Formula & Space group & System & Functional & Remark & Result \\
\hline
tetragonal barium palladium zinc arsenide (Ba2Pd4ZnAs3) & P-4m2, tetragonal & substitutional Cu impurity at the Pd site (site 2 of 3), 1 out of 16 & DFT-r2SCAN & - & average DOS within approximately ±0.4 eV of the Fermi level 0.455 states/eV per atom \\
trigonal ordered Cs0.5Rb1.5KAs & P3m1, trigonal & substitutional Sr impurity at the Cs site, 1 out of 4 & MS1 & doubtful: it includes the strain energy of another functional's geometry & substitutional energy -0.16 eV \\